Simulation summary

At the r2SCAN with semicore states level, a Zn atom (bonded to 4 O at 1.89 to 1.99 Å) in a-InGaZnO4 obtained at a quenching rate of 270 K ps⁻¹ (quenched structure 2, no defects) (remark: such values missed their lab check; a learned potential made the glass) shows a nuclear quadrupole coupling constant C_Q of ⁶⁷Zn of 21.8 MHz.